DFT results

Within rev-vdW-DF2, the reaction SiBrI3* → SiBrI2* + I* on Mo/Si-terminated tetragonal MoSi2(110) (remark: the barrier may be too low, as DFT didn't follow the whole path) is found to have a breaking Si-I bond distance at the TS of 3.81 Å, a magnitude of the imaginary vibrational wavenumber at the saddle point, slab kept rigid of 35 cm-1, a net Bader charge of the adsorbate at the transition state of -0.69 e and a zero-point energy contribution to the forward activation barrier of 0.00 eV.